Calculated properties

an AlBN2(100) slab (#115) (7.0 Å slab) was studied in HSE12s, where its ionisation energy equals 6.45 eV. Within r²SCAN+SOC, the (010) surface of AuAsTe4 (C2/m) (6.3 Å film) is found to have an ionisation energy of 5.05 eV. The (001) surface of Ag2SeO4 (Fddd) (6.3 Å film) was studied in PBEsol, where its ionisation energy equals 6.66 eV. An isolated sheet of aluminum thiophosphate (#12) (1L) was studied in r²SCAN+D3(BJ), where its ionisation energy equals 6.50 eV. a calcium nitride chloride(11-20) slab (#194) (9.0 Å slab) was studied in PBEsol, where its ionisation energy equals 3.14 eV. Within HSE06, a La2PAs(11-20) slab (#166) (8.5 Å slab) (remark: doubtful: this k-mesh is coarse for a metal) is found to have an ionisation energy of 3.71 eV. a PbRuTeO6(11-20) slab (#149) (7.9 Å slab) was studied in HSE06, where its ionisation energy equals 6.62 eV. Within r2SCAN, the (110) surface of LiBi3O4At2 (Amm2) (5.9 Å film) is found to have an ionisation energy of 4.79 eV.